Calculated properties

Compound  Space group  System  Functional  Remark  top zone-centre optical mode [cm^-1]
MoPd4  No. 87  -  GGA-PBEsol  without LO-TO splitting  219
Cu2Mo2O7  No. 2  -  HSE06  without LO-TO splitting  984
In7Bi3As2Sb2  No. 160  -  PET-MAD-S 1.6 (machine-learned potential)  without LO-TO splitting  209
Ba2GaO4  I4/mmm  -  SevenNet-l3i5 (machine-learned potential)  without LO-TO splitting  443
Au2NiSn  No. 123  -  optB86b-vdW  without LO-TO splitting  155
TiRh4Zn2Ge  No. 123  -  GGA-PBEsol  without LO-TO splitting  288
Ti8AgAuIn6  No. 139  -  MACE-MPA-0 (machine-learned potential)  without LO-TO splitting  209
Sn6Se5Te  No. 164  -  PET-OMAD-S (machine-learned potential)  without LO-TO splitting  145
Ga4GeSb2Se  No. 121  -  vdW-DF2  without LO-TO splitting  224
Li3PdGa2Al3  No. 189  -  HSE06  without LO-TO splitting  377
B1 YSe  -  pressure: 4.5 GPa  GGA-PBEsol  without LO-TO splitting  232
beta-BaCu2S2  -  [001], [100] shear strain component = +1.8%  GGA-PBEsol  without LO-TO splitting  301